AuEu₂Pt [#225], biaxially strained by +2.4% in the (001) plane, cell otherwise fixed by DFT (PBEsol) => avg. Fermi velocity vF 2.124 10⁵ m/s, largest single-site spin moment (m_max) 6.528 Bohr magnetons, strain energy Es 11.50 meV per atom, mean in-plane normal stress in the tension-positive convention 3.576 GPa
PdTe₂ [#164], under 3 GPa pressure by DFT (PBE) (remark: doubtful) => avg. Fermi velocity vF 6.243 10⁵ m/s
AsInPSb [#25] by DFT (PBE) (remark: doubtful) => avg. Fermi velocity vF 6.172 10⁵ m/s
BiGeMgP [#160], [11̄00] axis strained uniaxially by +0.8% by PBE+D3(BJ) => avg. Fermi velocity vF 7.504 10⁵ m/s